Computed values

| Compound | Symmetry | Case | Method | Result |
|---|---|---|---|---|
| Ti$_3$Al$_5$ | Pmmm | tin substitutional on aluminum (Sn$_{Al}$) (site 1 of 4), 1 of 20 replaced | GGA-PBEsol | unit cell dimension a 3.901 Å; unit-cell edge length b 4.006 Å; length of lattice vector c 8.090 Å; mean distance between the dopant and its 12 nearest neighbours 2.874 Å; volumetric strain based on volume per atom 1.037 % |
| AlAs | - | tin substitutional on arsenic (Sn$_{As}$), 1 of 16 replaced | GGA-PBEsol | unit cell dimension a 5.714 Å; mean distance between the dopant and its 4 nearest neighbours 2.602 Å; volumetric strain based on volume per atom 1.746 % |
| Fe$_2$Pt$_3$Ni$_3$ | P4mm | gold substitutional on nickel (Au$_{Ni}$) (next to 4 Fe, 6 Ni and 2 Pt), 16.7% Au doping | GGA-PBEsol | unit cell dimension a 3.777 Å; length of lattice vector c 7.299 Å; mean distance between the dopant and its 12 nearest neighbours 2.648 Å; volumetric strain based on volume per atom 3.542 % |
| Zr$_2$CS MAX phase | - | chlorine substitutional on sulfur (Cl$_{S}$), 25% Cl doping | GGA-PBEsol | unit cell dimension a 3.383 Å; length of lattice vector c 12.26 Å; mean distance between the dopant and its 6 nearest neighbours 2.795 Å; volumetric strain based on volume per atom 0.941 % |
| TaNb2CN2 | P3m1 | - | r²SCAN | unit cell dimension a 2.983 Å; length of lattice vector c 8.601 Å |
| TaRe | Cmmm | niobium substitutional on tantalum (Nb$_{Ta}$), 1 of 16 replaced | LDA | unit cell dimension a 3.145 Å; unit-cell edge length b 4.512 Å; length of lattice vector c 4.400 Å; mean distance between the dopant and its 8 nearest neighbours 2.724 Å; volumetric strain based on volume per atom -0.016 % |
| WNb2 | P-3m1 | Mn substituting for W, under +1% of biaxial strain in the (0001) plane ({111} on the underlying cubic axes), 1 in 9 | GGA-PBE | unit cell dimension a 4.647 Å; length of lattice vector c 2.768 Å; mean distance between the dopant and its 8 nearest neighbours 2.781 Å; volumetric strain based on volume per atom -0.576 % |
| Fe$_9$Co$_7$ | Pm$\bar{3}$m | ruthenium substitutional on iron (Ru$_{Fe}$) (next to 8 Fe), 11.1% Ru doping | GGA-PBEsol | unit cell dimension a 5.642 Å; mean distance between the dopant and its 8 nearest neighbours 2.480 Å; volumetric strain based on volume per atom 2.155 % |